Calculations on Hf3C2Cl2 [R-3m] with r²SCAN yield a net magnetic moment of 0.00 μB per atom.
Calculations on X2-Lu2SiO5 [C2/c] with r²SCAN yield a net magnetic moment of 0.00 μB per atom.
Calculations on HgCd2SeS2 [Imm2] with r2SCAN+rVV10 yield a net magnetic moment of 0.00 μB per atom.
Calculations on ScGa2RhO6 [P-3m1] with r²SCAN yield a net magnetic moment of 0.00 μB per atom.
Calculations on ScW2C3 [C2/m] with r²SCAN yield a net magnetic moment of 0.00 μB per atom.
With r²SCAN, we obtain for Cu4Ga3 [R3m] a net magnetic moment of 0.00 μB per atom.
With r2SCAN+rVV10, we obtain for GaAsHBr [P3m1] a net magnetic moment of 0.00 μB per atom.
Calculations on Mg7Si2B10 [Pmn2_1] with r²SCAN yield a net magnetic moment of 0.00 μB per atom.
Calculations on K6Cd3V4S16 [I-43d] with r²SCAN yield a net magnetic moment of 0.00 μB per atom.
Calculations on Ag2In2Te3Se [C2] with r²SCAN yield a net magnetic moment of 0.00 μB per atom.
Calculations on B3O2F5 [Cc] with r²SCAN yield a net magnetic moment of 0.00 μB per atom.
With r²SCAN, we obtain for W5B4C [P-4m2] a net magnetic moment of 0.00 μB per atom.